Compound	System	Theory	Remark	Reaction energy (final less initial state) [eV]
Ge dangling bond with two Ge and one Si back-bond near the SiO2/Si0.25Ge0.75(001) interface, the Si0.25Ge0.75 relaxed	0.5 Å into the Si0.25Ge0.75 from interface 2, total charge 0, reaction: Ge• + HCl → Ge-Cl + H	RPBE	one path at one site in one model; the released atom ends up bonded, not free; the reactants have a lower arrangement; not checked against measurements	-0.89
Si dangling bond back-bonded to three Si atoms near the HfSiO4/Si(001) interface	0.5 Å into the Si from interface 2, the lower (001) face of Si against HfSiO4, total charge 0, reaction: Si• + HCl → Si-Cl + H	RPBE	one path at one site in one model; the released atom ends up bonded, not free; not checked against measurements	-1.16
Si dangling bond back-bonded to three O atoms near the interface of SiO2 on Si0.75Ge0.25(110) strained to Si	4.3 Å into the amorphous SiO2 from interface 2, total charge 0, reaction: Si• + HCl → Si-Cl + H	HISS	one path at one site in one model; an end point may not be fully relaxed; not checked against measurements	-0.94
non-defective Si-O bond near the SiO2-on-Si0.5Ge0.5(001) interface (Si0.5Ge0.5 strained to Si)	0.8 Å into the amorphous SiO2 from interface 1, total charge 0, reaction: among the atoms of Si-O + H2O, a step that breaks O-H and forms Si-O, Si-O and O-H	HSE06	one path at one site in one model; not checked against measurements	1.32
As dangling bond backed by two Ga and one As, near the Al2O3/As-terminated GaAs(001) interface	1.2 Å into the GaAs from interface 1, the upper As-terminated (001) face of GaAs against Al2O3, total charge 0, reaction: among the atoms of As• + HCl, a step that breaks Cl-H and forms As-H	r²SCAN	one path at one site in one model; not checked against measurements	-1.77
oxygen vacancy near the interface of silicon (001) with HfO2	6.5 Å into the amorphous HfO2 from interface 1, the upper (001) face of Si against HfO2, total charge 0, reaction: the O vacancy + H2 → 2 H on its cations	RPBE	one path at one site in one model; the start was held apart, and is no minimum; the H2 is bound to the site; not checked against measurements	-1.77
an O vacancy near the interface of amorphous Al2O3 on amorphous SiO2	6.1 Å into the amorphous SiO2 from interface 1, total charge 0, reaction: among the atoms of Si-Si + HF, a step that breaks F-H and forms Si-H and Si-F	HSE06	one path at one site in one model; may include a change elsewhere in the stack; the reactants have a lower arrangement; not checked against measurements	-4.19
ordinary O atom close to the interface between amorphous SiO2 and the underlying β-Ga2O3(-201)	1.4 Å into the amorphous SiO2 from interface 1, total charge +1, reaction: among the atoms of O-H, a step that breaks Ga-O and O-H and forms O-H	r²SCAN	one path at one site in one model; the products have a lower arrangement; not checked against measurements	0.56
regular Al–O bond near the a-Al2O3/monolayer WSe2 interface	1.8 Å into the amorphous Al2O3 from interface 1, total charge 0, reaction: among the atoms of Al-O + HF, a step that breaks Al-O and O-H and forms Al-F and O-H	HISS	one path at one site in one model; an end point may not be fully relaxed; may include a change elsewhere in the stack; not checked against measurements	0.73
Si dangling bond backed by two O and one Si near the SiO2/Si(110) interface	1.4 Å into the amorphous SiO2 from interface 1, total charge 0, reaction: among the atoms of Si• + H2S, a step that breaks S-H and forms Si-H	HSE06	one path at one site in one model; the reactants have a lower arrangement; the products have a lower arrangement; not checked against measurements	-0.13
N3≡Si• dangling bond near the Si3N4/Al0.25Ga0.75N polar-face interfaces	5.1 Å into the amorphous Si3N4 from interface 2, the N face, (000-1), of Al0.25Ga0.75N against Si3N4, total charge 0, reaction: among the atoms of Si-H + NH3, a step that breaks Si-H, Si-H and N-H and forms Si-H, Si-H and H-N	r²SCAN	one path at one site in one model; not checked against measurements	0.00
a regular Hf-O bond near the interface of HfO2 on Ge(001)	1.8 Å into the amorphous HfO2 from interface 1, the upper (001) face of Ge against HfO2, total charge 0, reaction: among the atoms of Hf-O + HF, a step that breaks O-Hf, O-Hf, O-Hf, O-Hf, Hf-O and O-H and forms O-Hf and O-H	RPBE	one path at one site in one model; not checked against measurements	-0.39
regular O atom near the interface of Si4O5N2 on Si(001)	0.6 Å into the Si from interface 2, total charge +1, reaction: H in a bond of the channel → H on the interface's O	HISS	one path at one site in one model; an end point may not be fully relaxed; the path dips below its end; the reactants have a lower arrangement; not checked against measurements	0.14
Si dangling bond back-bonded to three C atoms near the interface of SiO2 on the polar (0001) and (000-1) faces of 4H-SiC	0.8 Å into the 4H-SiC from interface 1, the Si face, (0001), of 4H-SiC against SiO2, total charge 0, reaction: among the atoms of Si-H + H2S, a step that breaks Si-H and S-H and forms Si-H, Si-S and O-H	RPBE	one path at one site in one model; not checked against measurements	0.77
a C dangling bond (backed by three Si) near the interface of Al2O3 on 4H-SiC(0001)	0.9 Å into the 4H-SiC from interface 2, the C face, (000-1), of 4H-SiC against Al2O3, total charge +1, reaction: among the atoms of C-H + H on an anion, a step that breaks C-H, C-Al, O-Al and O-H and forms C-H, C-H, O-Al, Al-O, O-Al, Al-H and Al-O	HISS	one path at one site in one model; not checked against measurements	0.99